Computed values

With r2SCAN with spin–orbit coupling, we obtain for CdIn4As4Se (space group R3m, No. 160) (remark: The undoped crystal's own electrons and holes change the coefficient by 10 μV/K or more up to 10¹⁸ per cm³ at 300 K, up to 10¹⁹ at 600 K and up to 10²⁰ at 900 K, and the second set's often at heavier doping and lower temperature too. Those values, of which some even have their sign reversed, hang on the gap, and on giving electrons and holes the same relaxation time. r2SCAN usually makes a gap too narrow. HSE06 gives these bands a gap of 0.35 eV) an intrinsic σ/τ along the a axis at 300 K of 0.20 ×10¹⁸ per Ω m s.
With r2SCAN shifted to the HSE06 gap, we obtain for CaGeIrO5 (space group C2/c) a real refractive index (589 nm) of 2.27.